First-principles data

Compound, Symmetry, Method, Remark, Highest Γ-point phonon frequency [cm⁻¹]
NiPdY4, "C2/c, No. 15", GGA-PBEsol, without LO-TO splitting, 180
AlGaHf, "P4/nmm, No. 129", LDA, without LO-TO splitting, 342
CoTi4, "I4/m, No. 87", MACE-MPA-0 (machine-learned potential), without LO-TO splitting, 203
CaLaCo4P4, P4/mmm, SevenNet-0 (machine-learned potential), without LO-TO splitting, 353
AgIn2Sc3, "P-3m1, No. 164", GGA-PBEsol, without LO-TO splitting, 219
Pd2Pt4V, "C2/m, No. 12", GGA-PBEsol, without LO-TO splitting, 216
AlFeMn, "I4mm, No. 107", PET-OMat-S (machine-learned potential), without LO-TO splitting, 334
C4SiTiW2, "P3m1, No. 156", GGA-PBEsol, without LO-TO splitting, 745